First-principles data

WMoO₆ [#74], under 6 GPa
functional: r²SCAN
longest distance from Mo to its first shell of neighbours: 1.882 Å
change in volume: -3.800 %

ZrTi₃Se₈ [#115], -2% isotropic strain within the (100) plane
functional: MS2
density of states within about 0.4 eV of the Fermi level: 0.347 states/eV per atom

wurtzite gallium monophosphide, under 1.5 GPa
functional: LDA
enthalpy relative to the P63/mmc structure: -551.6 meV/atom

Y₂AlN₃ [#12]
functional: r2SCAN+SOC
calculated smallest direct gap: 1.038 eV